Calculated properties

compound; symmetry; system; theory; result; measured
Pd2Si3; P63/mmc; -; DFT (LDA); density of states within about 0.2 eV of the Fermi energy 0.268 states/eV per atom; -
Sc2P; P4/nmm; -; optB86b-vdW; density of states within about 0.2 eV of the Fermi energy 0.751 states/eV per atom; -
Zr3CuZn2; P4/mmm; -; OFR2; density of states within about 0.2 eV of the Fermi energy 0.834 states/eV per atom; -
Ba; Im-3m; +3% biaxial strain in the (001) plane, other dimensions held; r²SCAN+D3(BJ)-ATM; "density of states within about 0.2 eV of the Fermi energy 1.285 states/eV per atom; ⟨v_F⟩ 3.751 10⁵ m/s; orientationally averaged unscreened plasma frequency 2.766 eV; Drude ħω_p (ab-plane component) 2.785 eV; c-axis Drude plasma frequency 2.728 eV; product of resistivity and electron mean free path, averaged over directions 27.27 10⁻¹⁶ Ω m²"; -
Hf3VC2Si2; P3m1; -; PBEsol+SOC; "density of states within about 0.2 eV of the Fermi energy 0.485 states/eV per atom; maximum spin magnetic moment on a single atom 0.332 μB; magnitude of the largest atomic orbital magnetic moment 0.002 μB"; -
PtPdSe4; C2/m; -1.5% biaxial strain in the (100) plane; HISS; density of states within about 0.2 eV of the Fermi energy 0.169 states/eV per atom; -
ordered In0.75Ga0.25Bi; P-43m; -; DFT-HSE06; density of states within about 0.2 eV of the Fermi energy 0.071 states/eV per atom; -
PbSi7; Cmm2; -; GFN1-xTB (tight binding); density of states within about 0.2 eV of the Fermi energy 0.242 states/eV per atom; -
Al2GeO; I-42d; -; rVV10; density of states within about 0.2 eV of the Fermi energy 0.074 states/eV per atom; -
Cd2PtAg; Pmmm; same cell size and shape as Mg2PtAg; optB88-vdW; "density of states within about 0.2 eV of the Fermi energy 0.315 states/eV per atom; ⟨v_F⟩ 9.556 10⁵ m/s"; -
ordered W0.625Mo0.375; Im-3m; same cell size and shape as Ta5Mo3; DFT-PBEsol; density of states within about 0.2 eV of the Fermi energy 0.509 states/eV per atom; -
Ag4IrCu; I422; same cell size and shape as Mg4IrCu; DFT-HSE06; density of states within about 0.2 eV of the Fermi energy 0.268 states/eV per atom; -
CMo2; P-3m1; (10-10)-plane biaxial strain: +1.5%, cell clamped out of plane; WC; "density of states within about 0.2 eV of the Fermi energy 0.505 states/eV per atom; ⟨v_F⟩ 6.057 10⁵ m/s; strain-induced change in total energy 11.88 meV per atom; average in-plane stress (σ_xx + σ_yy)/2 (tensile > 0) 9.690 GPa"; -
ordered Mn2Ga0.5Al0.5; Cmmm; under biaxial strain of -3.6% in the (001) plane; SCAN+rVV10; density of states within about 0.2 eV of the Fermi energy 0.941 states/eV per atom; -
β-MgAgSb; P4/nmm; -; DFT-HSE06; density of states within about 0.2 eV of the Fermi energy 0.103 states/eV per atom; -
Y2NiZnSi2; Pmm2; -; HSEsol; density of states within about 0.2 eV of the Fermi energy 0.407 states/eV per atom; -
TaAu; P4/nmm; +1.2% uniaxial strain parallel to [100]; MN12-L; "density of states within about 0.2 eV of the Fermi energy 0.727 states/eV per atom; ⟨v_F⟩ 5.458 10⁵ m/s"; -
Cu2InSnSb2; R3m; same cell size and shape as Au2InSnSb2; DFT (LDA); density of states within about 0.2 eV of the Fermi energy 0.535 states/eV per atom; -
Cd3Pt4Cu; I4/mmm; -; optB86b-vdW; density of states within about 0.2 eV of the Fermi energy 0.304 states/eV per atom; -
RuO2; P42/mnm; -; DFT-HSE06; density of states within about 0.2 eV of the Fermi energy 0.182 states/eV per atom; -
B20 MnSi; -; -; DFT-PBEsol; "density of states within about 0.2 eV of the Fermi energy 0.681 states/eV per atom; electron spin polarization in an energy window around E_F -36.33 %; maximum spin magnetic moment on a single atom 0.947 μB"; ordered moment 0.4 μB (B20, for Mn, approximate, helical ordered state)
Ta2VCN2; Cm; -; DFT (LDA); density of states within about 0.2 eV of the Fermi energy 0.537 states/eV per atom; -
YZnGa; P63mc; at 8 gigapascals; HSE12; density of states within about 0.2 eV of the Fermi energy 0.090 states/eV per atom; -
CsCl-type CoSi; -; +1% uniaxial strain parallel to [001]; DFT (LDA); "density of states within about 0.2 eV of the Fermi energy 0.968 states/eV per atom; ⟨v_F⟩ 2.659 10⁵ m/s; electron spin polarization in an energy window around E_F -28.25 %; maximum spin magnetic moment on a single atom 0.218 μB; strain-induced change in total energy -0.154 meV per atom; applied uniaxial stress (σ > 0 for tension) -0.517 GPa"; -
HfZrCS; R3m; -; HSEsol+SOC; density of states within about 0.2 eV of the Fermi energy 0.066 states/eV per atom; -
TiMo5; Cmmm; -; DFT-HSE06; density of states within about 0.2 eV of the Fermi energy 0.407 states/eV per atom; -
TiIr7; Fm-3m; under biaxial strain of +2% in the (001) plane; optB88-vdW; "density of states within about 0.2 eV of the Fermi energy 0.700 states/eV per atom; strain-induced change in total energy 18.32 meV per atom; average in-plane stress (σ_xx + σ_yy)/2 (tensile > 0) 9.754 GPa"; -
LaNiAl4Ge2; R-3m; -1% biaxial strain in the (0001) plane; DFT-PBEsol; "density of states within about 0.2 eV of the Fermi energy 0.229 states/eV per atom; strain-induced change in total energy 2.210 meV per atom; average in-plane stress (σ_xx + σ_yy)/2 (tensile > 0) -1.929 GPa"; -
L12 Ni3Ge; Pm-3m; -; PBEsol+SOC; density of states within about 0.2 eV of the Fermi energy 0.601 states/eV per atom; -
ZrTe2; R-3m; -; rev-vdW-DF2; "density of states within about 0.2 eV of the Fermi energy 0.327 states/eV per atom; ⟨v_F⟩ 5.015 10⁵ m/s"; -
ScCdNi4; F-43m; -; DFT-r2SCAN; density of states within about 0.2 eV of the Fermi energy 0.623 states/eV per atom; -
Sr2MgAu; Amm2; -; HSEsol; "density of states within about 0.2 eV of the Fermi energy 0.608 states/eV per atom; ⟨v_F⟩ 4.676 10⁵ m/s"; -